{"formula": "PtSn2S6", "sg": "C2/m, #12", "xc": "LAK", "remark": "doubtful: it includes the strain energy of another functional's geometry", "energy of formation [eV/atom]": -0.5}